{"compound": "wurtzite GaN", "system": "Mg substituting for Ga neighboring Cd substituting for Ga (MgGa–CdGa), net spin moment: 2 μB for charge 0, 1 μB for charge -1", "method": "r2SCAN", "remark": "this method missed its lab check", "transition level above valence band (0/-1) [eV]": 0.20, "transition level below conduction band (0/-1) [eV]": 2.17}
{"compound": "alpha-Al2O3", "space_group": "R-3c", "system": "Cl on O's site, net spin 1 μB at charge 0 and 0 μB at charge -1", "method": "DD-r²SCAN", "remark": "one charge is never the lowest (negative U)", "transition level above valence band (0/-1) [eV]": 8.58, "transition level below conduction band (0/-1) [eV]": 1.57}
{"compound": "gallium aluminum antimonide GaAlSb2", "space_group": "No. 115", "system": "Zr substituting for Al (ZrAl), atomically ordered alloy", "method": "DD-RSH-CAM", "remark": "spin-orbit coupling matters here, and is left out; less sure for a partly filled d or f shell; this method missed its lab check", "transition level above valence band (+1/0) [eV]": 0.61, "transition level below conduction band (+1/0) [eV]": 0.55}
{"compound": "hexagonal La2O3", "space_group": "P-3m1", "system": "Al on La's site next to Zr on La's site, in its lowest form at each charge", "method": "HSE06", "remark": "not checked against measurements", "transition level above valence band (+1/-1) [eV]": 4.66, "pressure coefficient of the transition level's height above the valence band (+1/-1) [meV/GPa]": 10, "pressure coefficient of the transition level's depth below the conduction band (+1/-1) [meV/GPa]": -5}
{"compound": "baddeleyite-type HfO2", "system": "H in an interstitial position neighboring Ca substituting for Hf (H_i–Ca_Hf), net spin moment: 1 μB for charge 0, 0 μB for charge -1", "method": "HISS", "remark": "one charge is never the lowest (negative U); this method missed its lab check", "transition level above valence band (0/-1) [eV]": 1.18, "transition level below conduction band (0/-1) [eV]": 5.40}
{"compound": "diamond cubic Si", "space_group": "Fd-3m", "system": "B on Si's site next to interstitial Mn, net spin 5 μB at charge +1 and 4 μB at charge 0", "method": "HSE06", "transition level above valence band (+1/0) [eV]": 0.78, "transition level below conduction band (+1/0) [eV]": 0.36}
{"compound": "zinc-blende GaP", "space_group": "F-43m", "system": "Ir on Ga's site", "method": "G0W0 from r²SCAN + r²SCAN relaxation energies", "remark": "spin-orbit coupling matters here, and is left out; less sure for a partly filled d or f shell; not converged with the cell's size; not checked against measurements", "transition level above valence band (+1/0) [eV]": 0.77, "transition level above valence band (0/-1) [eV]": 1.42}
{"compound": "corundum-type Ga2O3", "system": "Ce substituting for Ga (CeGa)", "method": "DD-RSH-CAM", "remark": "less sure for a partly filled d or f shell; the carriers may be the host's own; a charge may not be stable; the host's gap may be too wide; not checked against measurements", "transition level above valence band (+2/+1) [eV]": 1.26, "transition level below conduction band (+2/+1) [eV]": 4.63}
{"compound": "Al7 B1 N8", "space_group": "No. 8", "system": "Ir substituting for B (IrB), atomically ordered alloy", "method": "DD-RSH-CAM", "remark": "spin-orbit coupling matters here, and is left out; less sure for a partly filled d or f shell; a charge may not be stable; the carriers may be the host's own", "transition level above valence band (-3/-4) [eV]": 5.70, "transition level below conduction band (-3/-4) [eV]": 0.20}
{"compound": "Ga7AlAs8", "space_group": "F-43m", "system": "Rh on Al's site, an ordered alloy", "method": "G0W0 from r²SCAN + r²SCAN relaxation energies", "remark": "spin-orbit coupling matters here, and is left out; less sure for a partly filled d or f shell; a lower state may be missing; not converged with the cell's size; not checked against measurements", "transition level above valence band (+1/0) [eV]": 0.62}
{"compound": "an adatom of Ta on free-standing monolayer 2H-WS2", "method": "r²SCAN+rVV10", "remark": "such values missed their lab check", "transition level above valence band (+2/+1) [eV]": -0.67, "transition level below conduction band (+2/+1) [eV]": 2.64, "transition level relative to the vacuum level (+2/+1) [eV]": -6.62}
{"compound": "Mg3CdTe4", "space_group": "P-43m", "system": "Fe on Mg's site, an ordered alloy", "method": "r²SCAN+rVV10 with HSE06 band edges", "remark": "spin-orbit coupling matters here, and is left out; less sure for a partly filled d or f shell; the host's gap may be too narrow; this method missed its lab check", "transition level above valence band (+1/0) [eV]": 0.83, "transition level below conduction band (+1/0) [eV]": 1.92, "transition level above valence band (0/-1) [eV]": 2.33, "transition level below conduction band (0/-1) [eV]": 0.43}
{"compound": "zirconium oxide ZrO2", "space_group": "No. 137", "system": "C in an interstitial position (C_i)", "method": "DD-RSH-CAM", "remark": "a lower state may be missing; this method missed its lab check", "transition level above valence band (+4/-2) [eV]": 4.34, "transition level below conduction band (+4/-2) [eV]": 2.30}
{"compound": "rhombohedral BaTiO3", "space_group": "No. 160", "system": "Mn substituting for Ti (MnTi)", "method": "HSE06", "remark": "less sure for a partly filled d or f shell; the carriers may be the host's own; a charge may not be stable; the host's gap is unsure; this method missed its lab check", "transition level above valence band (-2/-3) [eV]": 3.54, "transition level below conduction band (-2/-3) [eV]": 0.62}
{"compound": "ZB GaAs", "system": "vacant As site neighboring Si substituting for As (VAs–SiAs), net spin moment: 1 μB for charge +1, 0 μB for charge 0", "method": "DD-r²SCAN", "remark": "one charge is never the lowest (negative U)", "transition level above valence band (+1/0) [eV]": 0.15, "transition level below conduction band (+1/0) [eV]": 1.20}
{"compound": "luzonite Ga3AlAs4", "system": "O in an interstitial position (O_i), atomically ordered alloy", "method": "DD-RSH-CAM", "remark": "a lower state may be missing; this method missed its lab check", "transition level above valence band (0/-2) [eV]": 1.45, "transition level below conduction band (0/-2) [eV]": 0.44}
{"compound": "wurtzite BeO", "space_group": "No. 186", "system": "Ar in an interstitial position (Ar_i)", "method": "DD-RSH-CAM", "remark": "the carriers may be the host's own; a lower state may be missing; a charge may not be stable; the host's gap may be too wide; the guest may have taken a host atom's site; this method missed its lab check", "transition level above valence band (+4/+3) [eV]": 0.49, "transition level below conduction band (+4/+3) [eV]": 11.18, "transition level above valence band (+3/+2) [eV]": 0.97, "transition level below conduction band (+3/+2) [eV]": 10.69}
{"compound": "α-quartz SiO2", "system": "vacant O site neighboring a vacant O site (VO–VO), net spin moment: 0 μB for charge +2, 1 μB for charge +1", "method": "HISS", "remark": "one charge is never the lowest (negative U); an unsure charge correction; this method missed its lab check", "transition level above valence band (+2/+1) [eV]": 4.29, "transition level below conduction band (+2/+1) [eV]": 4.69}
{"compound": "4H-SiC", "system": "N substituting for C neighboring N substituting for C (NC–NC), most stable geometry for each charge state", "method": "r2SCAN", "remark": "the pair may not be bound; not checked against measurements", "transition level above valence band (+2/+1) [eV]": 2.34, "pressure coefficient of the transition level's height above the valence band (+2/+1) [meV/GPa]": 5, "pressure coefficient of the transition level's depth below the conduction band (+2/+1) [meV/GPa]": -2}
{"compound": "Al2 As1 Sb1", "space_group": "No. 115", "system": "Ru substituting for Al (RuAl), atomically ordered alloy", "method": "HSE06", "remark": "spin-orbit coupling matters here, and is left out; less sure for a partly filled d or f shell", "transition level above valence band (+1/0) [eV]": 0.37, "transition level below conduction band (+1/0) [eV]": 0.97, "transition level above valence band (0/-1) [eV]": 1.05, "transition level below conduction band (0/-1) [eV]": 0.29}
{"compound": "w-AlN", "system": "As substituting for Al (AsAl), net spin moment: 1 μB for charge -3, 0 μB for charge -4", "method": "HSE06", "remark": "one charge is never the lowest (negative U); an unsure charge correction", "transition level above valence band (-3/-4) [eV]": 5.51, "transition level below conduction band (-3/-4) [eV]": 0.08}
{"compound": "ferroelectric LiNbO3", "system": "Cu substituting for Nb (CuNb)", "method": "DD-RSH-CAM", "remark": "less sure for a partly filled d or f shell; this method missed its lab check", "transition level above valence band (+3/+1) [eV]": 2.15, "transition level below conduction band (+3/+1) [eV]": 4.04, "transition level above valence band (+1/0) [eV]": 2.51, "transition level below conduction band (+1/0) [eV]": 3.68, "transition level above valence band (0/-3) [eV]": 2.63, "transition level below conduction band (0/-3) [eV]": 3.56}
{"compound": "C", "space_group": "Fd-3m", "system": "Be on C's site next to S on C's site, in its lowest form at each charge", "method": "DD-r²SCAN", "transition level above valence band (0/-1) [eV]": 5.15, "pressure coefficient of the transition level's height above the valence band (0/-1) [meV/GPa]": 6, "pressure coefficient of the transition level's depth below the conduction band (0/-1) [meV/GPa]": 0}
{"compound": "indium aluminum arsenide In3AlAs4", "space_group": "No. 215", "system": "Ag substituting for Al (AgAl), atomically ordered alloy", "method": "G0W0 from r²SCAN + r²SCAN+rVV10 relaxation energies", "remark": "spin-orbit coupling matters here, and is left out; less sure for a partly filled d or f shell; not converged with the cell's size; not checked against measurements", "transition level above valence band (-1/-2) [eV]": 0.56}